Computed values

clean Ru(0001) surface, dicarbonyl(cyclopentadienyl)(ethyl)ruthenium adsorbed on a full inhibitor layer of bis(dimethylamino)dimethylsilane (bound by SiMe2(NMe2)2 → SiC6H17N2* + ½ H2; 1.9 per nm²), slab cell with a surface area of 1.57 nm²; optB88-vdW//r2SCAN+rVV10 (remark: not checked against measurements); molecular adsorption energy (negative if bound) -0.77 eV